Q: What does r2SCAN+rVV10 give for LaGa₂P₃ (space group P3m1)?
A: The maximum local magnetic moment is 0.28 Bohr magnetons, the saturation magnetization is 0.00 T, the Fermi-level spin polarization magnitude is 21 % and the energy of the lowest non-ferromagnetic order relative to the ferromagnetic state is 28 meV per magnetic atom.

Q: What does DFT-r2SCAN give for Li₄NbO₅ (space group P1̄)?
A: The D_calc is 3.58 g/cm^3, the decomposition energy ΔE_d (compound minus competing phases) is 97 meV atom⁻¹ and the cohesive energy per atom is 5.01 eV/atom.

Q: What does DFT-r2SCAN give for Hf₃B (space group R3̄m)?
A: The net magnetic moment μ is 0.00 Bohr magnetons per atom.

Task: estimate the DFT-PBEsol result for the (111) surface of W2AlB2 (space group Cmmm).
Answer: electron work function 4.72 eV

Task: estimate the the learned potential PET-OMATPES, at its own relaxed structure and not DFT's result for VSi (space group P213).
Answer: V_0 (MLIP-relaxed structure) 13.15 A^3/atom, MLIP formation energy (MLIP-relaxed structures) -0.425 eV/atom and ΔE_MLIP vs. competing phases (all phases MLIP-relaxed) 125 meV atom⁻¹

Q: What does DFT-r2SCAN give for the (0 1 1) Mg₂SiO₄ surface (space group Pbam)?
A: The surface formation energy is 1.37 J/m².

Q: What does DFT-r2SCAN give for LiLa3HfTiO9 (space group P21/c)?
A: The modulus of elasticity in shear is 73 GPa and the tensile modulus is 183 GPa.

Q: What does DFT-r2SCAN give for ZnIn₂SiN₄ (space group Pc)?
A: The average volume per atom is 12.7 A^3/atom.

Q: What does DFT-HSE06 give for B₃₄O₉S₂₈ (space group R3)?
A: The theoretical E_g is 3.52 eV.

Task: estimate the r2SCAN+U result for NaCoTaO₄ (space group C2/m).
Answer: enthalpy of formation -2.30 eV/atom

Task: estimate the r2SCAN+rVV10 result for Mo₃As₅ (space group C2/m).
Answer: enthalpy of formation -0.30 eV/atom

Task: estimate the DFT-r2SCAN result for EuPtTiTe₅ (space group P2₁/m).
Answer: enthalpy of formation -0.88 eV/atom

Q: What does DFT-r2SCAN give for Sc2SiBr2 (space group P-3m1)?
A: The net magnetic moment μ is 0.00 Bohr magnetons per atom.

Q: What does DFT-r2SCAN give for ScMgMn₂Ge₂ (space group P4mm)?
A: The maximum local magnetic moment is 3.47 Bohr magnetons, the saturation magnetization is 0.00 T, the Fermi-level spin polarization magnitude is 0.00 % and the energy of the lowest non-ferromagnetic order relative to the ferromagnetic state is -78.8 meV per magnetic atom.

Q: What does DFT-r2SCAN give for PtIn₄ (space group Im3̄m)?
A: The net magnetic moment μ is 0.00 Bohr magnetons per atom.

Task: estimate the r2SCAN+U result for LiMnRhO₄ (space group P3₁21) (element: Li).
Answer: average binding energy per Li atom 4.54 eV, average potential vs. Li metal for complete Li removal 4.54 V, ΔV/V_0 on Li insertion (V_0 = volume of the Li-free host) -0.3 %, ΔE vs. competing phases (all Li extracted) 176 meV atom⁻¹ and max. strain at 100% Li removal 0.4 %

Task: estimate the DFT-r2SCAN result for Mo2SiO5 (space group P-1).
Answer: average volume per atom 10.6 A^3/atom

Task: estimate the r2SCAN+rVV10 result for CoRhBi₂ (space group Pmm2).
Answer: average volume per atom 22.6 A^3/atom

Q: What does r2SCAN+U give for K₄AgCuGeF₁₂ (space group I4₁md)?
A: The modulus of elasticity in shear is 15 GPa and the tensile modulus is 39 GPa.

Task: estimate the DFT-r2SCAN result for Si₃B₂N₆ (space group R3̄c).
Answer: enthalpy of formation -0.69 eV/atom

Task: estimate the DFT-r2SCAN result for BaScF (space group P4mm).
Answer: enthalpy of formation -2.02 eV/atom

Q: What does r2SCAN+rVV10 give for the (100) surface of As2O3 (space group Pna21)?
A: The ionization potential is 6.16 eV.

Task: estimate the DFT-r2SCAN result for FeBe₂Si (space group Fm3̄m).
Answer: enthalpy of formation 0.16 eV/atom

Task: estimate the DFT-r2SCAN result for the (101̄0) ScBeCF surface (space group P6₃mc).
Answer: surface formation energy 1.23 J/m²